| Formula | Symmetry | Case | Method | Result |
|---|---|---|---|---|
| Ba-Mg-La compound BaMg3La2 | P4/mmm, #123 | - | r²SCAN | density of states within about 0.4 eV of the Fermi energy 0.970 states/eV per atom |
| Y-Rh-Pd compound Y4Rh3Pd | P4/mmm, #123 | neutral rhodium-on-palladium antisite (RhPd), 32-atom supercell | TM | density of states within about 0.4 eV of the Fermi energy 0.523 states/eV per atom |
| Ca-Ag-Ga compound CaAg2Ga2 | P4/nmm, #129 | - | LDA | density of states within about 0.4 eV of the Fermi energy 0.445 states/eV per atom |
| tantalum molybdenum nitride Ta5MoN6 | P-6, #174 | - | r²SCAN | density of states within about 0.4 eV of the Fermi energy 0.282 states/eV per atom |
| Ca8Pt16Al11GaSi4 | Imm2 | - | MS-B86bl | density of states within about 0.4 eV of the Fermi energy 0.457 states/eV per atom |
| Ba2CuZnO4 | P4/mmm, #123 | boron substitutional on zinc, 1 out of 4 | HSE | density of states within about 0.4 eV of the Fermi energy 0.066 states/eV per atom |
| iridium nickel oxide Ir2NiO6 | P42/mnm, #136 | - | LDA | density of states within about 0.4 eV of the Fermi energy 0.628 states/eV per atom; spin polarization near the Fermi level 9.55 %; max. atomic spin moment ms 0.897 Bohr magnetons |
| Nb-Co-Pt compound Nb5Co6Pt | Immm, #71 | - | LDA | density of states within about 0.4 eV of the Fermi energy 1.102 states/eV per atom |
| Sr4BiTe3 | Pm-3m | neutral Te-on-Sr antisite (next to 2 Bi and 4 Te), 32-atom cell | TM | density of states within about 0.4 eV of the Fermi energy 0.467 states/eV per atom |
| Cu5Si2S7 | C2 | neutral S interstitial, 28-atom cell | LDA | density of states within about 0.4 eV of the Fermi energy 0.368 states/eV per atom |
| tantalum vanadium molybdenum carbide Ta4VMoC4 | P-1, #2 | neutral carbon vacancy (Vac_C) (next to 1 Mo, 3 Ta and 2 V), 30-atom supercell | GGA-PBEsol | density of states within about 0.4 eV of the Fermi energy 0.450 states/eV per atom |
| Ti-Ni compound Ti13Ni2 | P-1, #2 | molybdenum at the titanium position (MoTi) (next to 3 Ni and 11 Ti), x_Mo = 3.85% | MS-B86bl | density of states within about 0.4 eV of the Fermi energy 1.209 states/eV per atom |
| D022 vanadium trialuminide | I4/mmm, #139 | - | vdW-DF-cx | density of states within about 0.4 eV of the Fermi energy 0.291 states/eV per atom |
| Nb-Ru-Al compound Nb3Ru4Al | P4/mmm, #123 | neutral aluminum-on-niobium antisite (AlNb) (14-fold site), 32-atom supercell | GGA-PBEsol | density of states within about 0.4 eV of the Fermi energy 0.733 states/eV per atom |
| Fe-Zn-Al compound Fe2ZnAl | I4/mmm, #139 | neutral iron vacancy (VFe), 36-atom supercell | SCAN+rVV10 | density of states within about 0.4 eV of the Fermi energy 0.513 states/eV per atom; spin polarization near the Fermi level -36.13 %; net magnetic moment of the simulation cell (spin only) 41.89 Bohr magnetons; max. atomic spin moment ms 2.686 Bohr magnetons |
| Au2Ag | I41/amd | neutral Ag vacancy, 24-atom cell | HSE03 | density of states within about 0.4 eV of the Fermi energy 0.272 states/eV per atom |